Computed values

a-InGaZnO<sub>4</sub> obtained at a quenching rate of 270 K ps⁻¹, Ga atom (neighbours O at 1.79, 1.89, 1.94, 2.06 and 2.11 Å; nearest metal Ga at 2.97 Å; 2.51 Å from the defect) at interstitial H (charge +1; as a hydroxyl; nearest metals Ga at 2.5 Å, Ga at 2.6 Å, Ga at 2.7 Å, In at 2.8 Å and Zn at 2.8 Å) by HSE06 on r²SCAN geometries (remark: such values missed their lab check; a learned potential made the glass; the sign means little, as η is near 1) → gallium-71 quadrupolar coupling C_Q 16.9 MHz, quadrupolar asymmetry 0.93